First-principles data

According to r²SCAN+D3(BJ), rhombohedral PtPd3Cu3 (10-11) in #148 (11.0 Å film) has a density of states within about 0.2 eV of the Fermi level of 0.946 states/eV per atom. According to r²SCAN, tetragonal Y3Pd2Al (110) in #123 (9.8 Å film) has a density of states within about 0.2 eV of the Fermi level of 0.559 states/eV per atom.